Simulation summary

## Zr2FeIr in P4/mmm
DFT-r2SCAN results
colour CIELAB (L*): 76
colour CIELAB (a*): 0.00
colour CIELAB (b*): 2
colour CIELAB (C*): 2